AuInS2 in I-42m by r2SCAN+rVV10 -> Vzz(Au) -54.6 ×10²¹ V/m², asymmetry parameter η of the Au EFG tensor 0.49, absolute value of the nuclear quadrupole coupling constant of gold 722 MHz, highest NQR transition frequency for Au 375 MHz
Au2CsP2Rb3 in Pm, monoclinic, 197Au Mössbauer spectrum by r2SCAN+rVV10 -> ΔEQ(Au) -6.32 mm/s, Vzz(Au) -59.6 ×10²¹ V/m², asymmetry parameter η of the Au EFG tensor 0.01
alpha-cristobalite gallium(III) phosphate, at T = 300 K by r2SCAN -> a-axis lattice thermal conductivity 5.2 W/m·K, b-direction phonon thermal conductivity kph 4.9 W/m·K, κph ∥ c 7.9 W/m·K
Ba3IrMgO6 in R-3c, rhombohedral by r2SCAN -> Ir spin moment magnitude (with SOC) 0.16 μB, total spin magnetization with SOC 0.32 μB per formula unit
K4O4Os in I4/m, tetragonal by r2SCAN -> Vzz(Os) 30.6 ×10²¹ V/m², asymmetry parameter η of the Os EFG tensor 0.00
AuGa in Cmcm by r2SCAN -> Vzz(Au) 25.9 ×10²¹ V/m², asymmetry parameter η of the Au EFG tensor 0.51, absolute value of the nuclear quadrupole coupling constant of gold 343 MHz, highest NQR transition frequency for Au 179 MHz
Al2AuTi3 in P4/mmm, tetragonal by r2SCAN -> Vzz(Au) -20.6 ×10²¹ V/m², asymmetry parameter η of the Au EFG tensor 0.00, absolute value of the nuclear quadrupole coupling constant of gold 273 MHz, highest NQR transition frequency for Au 137 MHz
IrNaO6Pb2 in R3, rhombohedral, 193Ir Mössbauer spectrum by r2SCAN -> ΔEQ(Ir) -0.67 mm/s, Vzz(Ir) -4.34 ×10²¹ V/m², asymmetry parameter η of the Ir EFG tensor 0.00
O10Os2Sr3 in C2/m, monoclinic by r2SCAN -> Vzz(Os) 18.1 ×10²¹ V/m², asymmetry parameter η of the Os EFG tensor 0.68, absolute value of the nuclear quadrupole coupling constant of osmium 376 MHz, highest NQR transition frequency for Os 202 MHz
CuIrTa in Imm2, orthorhombic by r2SCAN -> Vzz(Ir) 12.8 ×10²¹ V/m², asymmetry parameter η of the Ir EFG tensor 0.67
Ca2IrO4 in Pbca, orthorhombic by r2SCAN shifted to the HSE06 gap -> α_direct at λ = 589 nm 48 per μm
Fe5Co in C2/m by r2SCAN + spin-orbit coupling -> local orbital moment on Co with [0.14 0 1] as the spin quantisation axis 0.067 μB